Computed values

r2SCAN+U gives BiCoO6Sr2 (P21/c, No. 14) a magnetization M of 0.0 μB/atom.
r2SCAN gives Cs8O9Sb2 (C2/m, No. 12) a magnetization M of 0.0 μB/atom.
r2SCAN gives CsF5K4 (I4/m, No. 87) a magnetization M of 0.0 μB/atom.
PBE gives IrNi4Zr (F-43m, No. 216) a magnetization M of 0.2 μB/atom.